First-principles data

Task: estimate the PBE result for AlInO3(11-20) in R3c, no. 161 (t_film = 5.2 Å).
Answer: average nearest-neighbor distance 1.927 angstrom, film thickness measured between the outermost atomic centers 4.373 angstrom and minimum interatomic distance 1.844 angstrom

Q: What does LDA give for PbSe5Sn4 in I4/mmm, no. 139 (remark: doubtful: it includes the strain energy of another functional's geometry)?
A: The formation energy from the elements is -0.38 eV/atom.

Task: estimate the LAK result for CoCuSn2 in P-3m1, no. 164.
Answer: density of electronic states g(E) within roughly 0.4 eV on either side of the Fermi level 0.588 states/eV per atom

Q: What does rev-vdW-DF2 give for a (110) slab of PbSe (thickness t ≈ 13 Å)?
A: The E_vac − E_VBM is 4.89 eV.

Q: What does WC give for rocksalt BaO(001) in Fm-3m, no. 225 (t_film = 8.2 Å)?
A: The E_vac − E_VBM is 2.44 eV.
Measurements on BaO (Fm-3m) find an ionisation energy of 5 eV (photoemission threshold).

Q: What does PBEsol give for HfO4Ti in C2/m, no. 12?
A: The mean atomic volume is 12.6 Å^3/atom.

Q: What does PET-OMat-S+D3(BJ) (machine-learned potential) give for K8SSe3 in Pm-3m, no. 221?
A: The formation energy from the elements is -1.14 eV/atom.

Q: What does PBE give for FeMoP in Pnma, no. 62?
A: The length of lattice vector a is 5.892 angstrom, the b-axis length is 3.673 angstrom, the length of lattice vector c is 6.719 angstrom, the crystallographic density D_x is 8.349 g cm⁻³, the average nearest-neighbor distance is 2.289 angstrom and the minimum interatomic distance is 2.217 angstrom.

Task: estimate the PBE result for AlGaO5Si in Pc, no. 7.
Answer: formation energy from the elements -2.54 eV/atom

Task: estimate the SCAN result for C40 Ge2Ta.
Answer: density of electronic states g(E) within roughly 0.4 eV on either side of the Fermi level 0.328 states/eV per atom

Q: What does PBEsol give for a (11-20) slab of BBeZr (about 8 Å thick, orientation given in the ordered crystal's axes, with titanium in place of the outermost beryllium)?
A: The average nearest-neighbor distance is 2.111 angstrom, the z_max − z_min of the atomic positions is 7.821 angstrom and the separation between a replacement atom and the closest atom in the rest of the thin film is 2.072 angstrom.

Task: estimate the PBE result for the (010) surface of orthorhombic CaCl2 in Pnnm (16.2 Å film).
Answer: surface energy σ 0.23 J/m^2

Q: What does PET-OMat-S (machine-learned potential) give for AlInP2 in P-4m2?
A: The Hill-averaged shear modulus G_H is 37.74 GPa, the Hill Young's modulus E_H is 96.21 GPa, the mixing energy relative to AlP and InP in the F-43m structure is 10.60 meV/atom, the ν_H is 0.275, the polycrystalline longitudinal elastic wave velocity v_l is 5.800 km/s and the v_t (polycrystal) is 3.233 km/s.

Task: estimate the HSE06 result for a sheet of GeSb2Te4 in R3m (1 layer).
Answer: calculated min. direct gap 0.748 eV

Q: What does PBEsol give for Al4InN6Sc in C2/m, no. 12?
A: The harmonic mean of the directional hole effective masses is 0.474 m_0 and the mixing energy relative to Sc5InN6 and Al5InN6 in the C2/m structure is 30.56 meV/atom.

Task: estimate the LDA result for trigonal I3Sb.
Answer: conduction-band effective mass 0.52 m_0

Task: estimate the PBEsol result for Al2Ni in P-3m1, no. 164.
Answer: density of electronic states g(E) within roughly 0.2 eV on either side of the Fermi level 0.385 states/eV per atom and average Fermi velocity 6.347 10⁵ m/s

Task: estimate the r²SCAN+SOC result for AgCu7N3Pb in Cm, no. 8 (well-separated dopants).
Answer: calculated E_LUMO − E_HOMO 0.000 eV

Task: estimate the PBEsol result for Ag substituting for Sn (site 1 of 4) in Sn4Ge2SeTe5 in P3m1 (1 in 12) (remark: doubtful: it includes the strain energy of another functional's geometry).
Answer: substitutional energy 0.73 eV

Task: estimate the PBEsol result for Al2CuIr(10-10) in P63mc, no. 186 (t_film = 10.8 Å).
Answer: work function 4.25 eV

Q: What does PBEsol give for a Sn dopant on a Si site (site 3 of 4) in GeSi2 in C2/m, no. 12 (on 1 of 16 sublattice sites)?
A: The length of lattice vector a is 20.43 angstrom, the b-axis length is 3.931 angstrom, the length of lattice vector c is 6.814 angstrom, the mean dopant–neighbour distance over the 4 closest atoms is 2.534 angstrom and the per-atom volume change ΔV/V_0 is 2.470 %.

Task: estimate the LDA result for the (001) surface of ScGe in Cmcm (9.3 Å film).
Answer: work function 3.71 eV

Task: estimate the PET-OMat-S (machine-learned potential) result for a W dopant on a Nb site in HfN2Nb in P-3m1, no. 164 (on 1 of 8 sublattice sites).
Answer: substitutional energy 2.05 eV

Task: estimate the r2SCAN result for a neutral Ni vacancy in Be4NiSi in F-43m (24-atom cell, from the pure elements) (remark: doubtful: it includes the strain energy of another functional's geometry).
Answer: formation energy E_f 2.31 eV